Calculated properties

1. wolframite InTaO₄ (space group P2/c, no. 13), on the lattice of YTaO4: r2SCAN meta-GGA average distance from each atom to its closest neighbor 1.982 Å, mean bond length between the In site and its 8 nearest neighbours 2.425 Å
2. La₂ScTiO₆ (space group P4/mmm, no. 123), on the lattice of La2ScAlO6: GGA-PBE average distance from each atom to its closest neighbor 2.109 Å, mean bond length between the Ti site and its 6 nearest neighbours 1.941 Å